formula  space group  case  theory  remark  result
BaScSi  P4/nmm, tetragonal  (100) facet, slab thickness = 9.5 Å  LDA  -  electron work function 1.99 eV
In4Ga3PAs6  P1, triclinic  -  HSE  -  calculated maximum gap around the Fermi energy 0.792 eV; calculated energy of the lowest unoccupied state relative to the highest occupied state 0.792 eV
Mg2Zn3S5  I-4m2  (100) surface, 5.8 Å film  HISS  -  ionization potential 6.90 eV
MgSn3Zn2O6  Cm  neutral Zn vacancy (site 2 of 2), 24-atom cell, from the pure elements  SG4  doubtful: it includes the strain energy of another functional's geometry  formation enthalpy 3.87 eV
HgZn3SeTe3  Amm2, orthorhombic  In_{Zn} (next to 1 Se and 3 Te), sublattice concentration 1/12  vdW-DF  doubtful: it includes the strain energy of another functional's geometry  energy of substitution 0.54 eV
MnPdNi6  P-6m2  -  GGA-PBEsol  -  ΔHf 0.01 eV atom⁻¹
CdSbP  C2, monoclinic  Te_{Sb}, sublattice concentration 1/8  r2SCAN+SOC  doubtful: it includes the strain energy of another functional's geometry  energy of substitution 0.35 eV
CdAl4Sb4Se  Cm, monoclinic  -  GGA-PBEsol  -  direction-averaged hole mass mh (harmonic mean) 0.193 m_0; median energy of optical excitations 3.562 eV
Ga3N2P  P3m1, trigonal  -  r2SCAN+D3(BJ)  -  average DOS within approximately ±0.4 eV of the Fermi level 0.052 states/eV per atom
Sc3Ni2In4  P-6, hexagonal  Cd_{In} (11-fold site), sublattice concentration 1/12  rev-vdW-DF2  doubtful: it includes the strain energy of another functional's geometry  energy of substitution 0.10 eV
WNi3Zn2  P4/mmm, tetragonal  (110) facet, slab thickness = 5.6 Å  HSE12s  -  calculated energy band gap 0.00 eV
ScMo5  Cmmm, orthorhombic  (010) facet, slab thickness = 9.6 Å  optPBE-vdW  doubtful: it includes the strain energy of another functional's geometry  specific surface energy 3.92 J m⁻²
PrTiGe  P4/nmm, tetragonal  -  GGA-PBEsol  -  calculated energy band gap 0.00 eV
Nb2ZrCr  Cmmm, orthorhombic  -  GGA-PBEsol  -  a 4.377 angstrom; lattice parameter b 4.438 angstrom; cell length c 6.981 angstrom; density ρ 8.058 g/cc; average distance from each atom to its closest neighbor 2.724 angstrom; average bond length from Zr to its 8 closest atoms 2.983 angstrom
Zr3VN  C2/m, monoclinic  -  LDA  -  calculated energy band gap 0.00 eV
MgPtAgGa  F-43m  -  HSE  doubtful: it includes the strain energy of another functional's geometry  ΔHf -0.54 eV atom⁻¹
TiRhP  P-62m, hexagonal  (10-10) facet, slab thickness = 16.2 Å  vdW-DF-cx  -  average DOS within approximately ±0.2 eV of the Fermi level 0.815 states/eV per atom
Ba2Mg4GaSn3  C222, orthorhombic  Al_{Mg} (site 2 of 3), sublattice concentration 1/12  GAM  -  average DOS within approximately ±0.4 eV of the Fermi level 0.370 states/eV per atom
Ti3Pt2NiGe3  P3m1, trigonal  neutral Va_{Ti} (next to 6 Ge, 3 Ni and 1 Pt), supercell of 36 atoms  r²SCAN  -  avg. 1NN radial relaxation around the defect (+ outward, − inward) -0.009 angstrom; maximum atomic displacement in the host lattice 0.124 angstrom
Ta4W3Mo4  C2/m, monoclinic  (110) facet, slab thickness = 13.3 Å  GGA-PBEsol  -  electron work function 4.58 eV
ScNi2Ge2  I4/mmm, tetragonal  (100) facet, slab thickness = 7.7 Å  HSE  -  calculated energy band gap 0.00 eV
La6In2NF  Fm-3m, cubic  Pb_{In}, sublattice concentration 1/8  r²SCAN  -  a 10.26 angstrom; mean dopant–neighbour distance over the 12 closest atoms 3.633 angstrom; relative change in volume per atom -0.098 %
KGeTe3  P-1, triclinic  -  PET-OMat-S (machine-learned potential)  -  ΔHf -0.41 eV atom⁻¹
Sb2SeTe2  -  neutral Te_{Se} in a sheet, supercell of 20 atoms  r²SCAN  -  z_max − z_min of the atomic positions 7.574 angstrom; avg. 1NN radial relaxation around the defect (+ outward, − inward) 0.020 angstrom; maximum atomic displacement in the host lattice 0.166 angstrom
ZnHgS2  Pmc21, orthorhombic  -  r²SCAN  -  direction-averaged hole mass mh (harmonic mean) 0.308 m_0; alloy formation enthalpy from the P63mc parent compounds ZnS and HgS 12.34 meV per atom
NaLi3C4N4  Pm, monoclinic  -  v2-sregTM  doubtful  direction-averaged hole mass mh (harmonic mean) 5.624 m_0
Sc4Sb2PS  P2/m, monoclinic  neutral S_{P}, supercell size: 32 atoms, reference: pure elements  HSE  doubtful: it includes the strain energy of another functional's geometry  formation enthalpy -0.45 eV
V3C  Pmmn  (100) surface, 6.2 Å film  r²SCAN  doubtful: the run may have ended in a false, metastable or unconverged electronic or spin state  specific surface energy 2.65 J m⁻²
WMo3S4Se4  P-6m2, hexagonal  neutral Se_{S} (site 2 of 2), supercell size: 36 atoms, reference: pure elements  r2SCAN+D3(BJ)  -  formation enthalpy 0.42 eV
Ag2CuAsS4  I-4  Hg substituting for Ag (site 1 of 2), 1 in 8  optB88-vdW  -  calculated maximum gap around the Fermi energy 0.245 eV; calculated energy of the lowest unoccupied state relative to the highest occupied state 0.000 eV
Bi2VSbO8  I-4  -  HSE  -  VRH shear modulus G 32.91 GPa; VRH Young's modulus 91.30 GPa; Poisson's ratio (Voigt–Reuss–Hill average) 0.387; longitudinal wave speed cL in a polycrystal 4.866 km s⁻¹; polycrystalline transverse sound velocity 2.088 km s⁻¹; Debye temperature ΘD from the average sound velocity 297.4 K
HCoO2  R-3m, rhombohedral  -  BEEF-vdW  doubtful: it includes the strain energy of another functional's geometry  ΔHf -0.99 eV atom⁻¹